Calculated properties

compound; space group; system; functional; remark; result
AlBN2; Pmmn; pressure: 6 GPa; HSEsol; -; theoretical minimum direct energy gap 5.064 eV
Mo; Im-3m; at 6 GPa; GGA-PBE; -; "DOS within ~0.2 eV of EF 0.624 states/eV per atom; average electron speed at the Fermi level 7.994 10⁵ m/s"
Ni2GaGe3; C222_1; -; GGA-PBE; -; formation energy from the elements -0.23 eV/atom
Co3Pd; C2/m; -; MACE-MPA-0 (machine-learned potential); -; bulk elastic modulus 180 GPa
In4Ga2N3As3; Cm; -; DFT-LDA; -; atomic volume 19.1 Å3/atom
Cs2LiAlI6; P4/mmm; -; MACE-MPA-0 (machine-learned potential); -; atomic volume 41.9 Å3/atom
MgGeN2; R3m; -; DFT-LDA; without LO-TO splitting; maximum zone-center phonon frequency (no LO-TO splitting) 841 cm-1
Ag9InSn2; P-6m2; under biaxial strain of -2.4% in the (11-20) plane; GGA-PBE; -; "DOS within ~0.4 eV of EF 0.322 states/eV per atom; ΔE vs. the undeformed cell 2.030 meV atom⁻¹; ⟨σ∥⟩ (tension positive) -1.298 GPa"